Simulation summary

We ran r2SCAN on Sc2TiNi4Ge4 [Immm, no. 71] and found that its number of electrons in occupied 4s states per Ge atom is 1.4, its occupied Ge 4s band centre relative to EF is -9.29 eV, its number of electrons in occupied 4p states per Ge atom is 3.3 and its occupied Ge 4p band centre relative to EF is -3.42 eV.
When InHfSbO6 [P-31c] is calculated with r2SCAN, the number of electrons in occupied 5s states per Sb atom is 0.7, the occupied Sb 5s band centre relative to the VBM is -7.59 eV, the number of electrons in occupied 5p states per Sb atom is 1.0, the occupied Sb 5p band centre relative to the VBM is -4.32 eV, the number of electrons in occupied 2p states per O atom is 5.0 and the occupied O 2p band centre relative to the VBM is -2.09 eV.
We ran r2SCAN on KCON5 [P2_1/c, no. 14] and found that its number of electrons in occupied 3p states per K atom is 6.0, its occupied K 3p band centre relative to the VBM is -11.98 eV, its number of electrons in occupied 2p states per C atom is 2.0, its occupied C 2p band centre relative to the VBM is -5.73 eV, its number of electrons in occupied 2p states per O atom is 4.6 and its occupied O 2p band centre relative to the VBM is -2.94 eV.
We ran r2SCAN+rVV10 on Y2Te [C2/m, no. 12] and found that its number of electrons in occupied 4d states per Y atom is 2.2, its occupied Y 4d band centre relative to EF is -1.78 eV, its number of electrons in occupied 5s states per Te atom is 1.6, its occupied Te 5s band centre relative to EF is -12.59 eV, its number of electrons in occupied 5p states per Te atom is 4.4 and its occupied Te 5p band centre relative to EF is -4.35 eV.